Calculated properties

- ZnSeO3 in P2_1/c: DFT-r2SCAN (remark: without LO-TO splitting) top zone-centre optical mode 841 cm-1
- chalcopyrite CdSiP2: DFT-r2SCAN (remark: without LO-TO splitting) top zone-centre optical mode 478 cm-1
- wurtzite CdSe in P63mc, electrons: PBEsol on HSE06 bands+SOC m*_cond ∥ a at T = 300 K 0.13 m0, conductivity effective mass along the c axis at 300 K 0.12 m0
- Ba2GeAs2 in P2_1/c, mobile holes (h⁺): r2SCAN+SOC (remark: The undoped crystal's own electrons and holes change the coefficient by 10 μV/K or more up to 10¹⁸ per cm³ at 600 K and up to 10¹⁹ at 900 K, and the second set's often at heavier doping and lower temperature too. Those values, of which some even have their sign reversed, hang on the gap, and on giving electrons and holes the same relaxation time. r2SCAN usually makes a gap too narrow. HSE06 gives these bands a gap of 0.91 eV) Seebeck coefficient (1e+18 cm⁻³ doping, 300 K) 476 uV/K, Seebeck coefficient (1e+19 cm⁻³ doping, 300 K) 283 uV/K, Seebeck coefficient (1e+20 cm⁻³ doping, 300 K) 126 uV/K, Seebeck coefficient (1e+21 cm⁻³ doping, 300 K) 57 uV/K